First-principles data

LaAg3S3 (R-3, #148) / DFT-r2SCAN / volume 22.9 Å^3/atom
Mg5Ta3N8 (R-3m, #166) / DFT-r2SCAN / volume 10.4 Å^3/atom